Calculated properties

| crystal | space group | method | surface-to-bulk band gap ratio (semilocal DFT) [%] |
|---|---|---|---|
| proustite (silver thioarsenite) | - | derived from a search for surface states (r2SCAN+rVV10) | 0.0 |
| La₃AsS₃ | C2 | derived from a search for surface states (r2SCAN+rVV10) | 100 |
| Ba2Mg4Bi3Sb | P3m1 | derived from a search for surface states (r2SCAN) | 100 |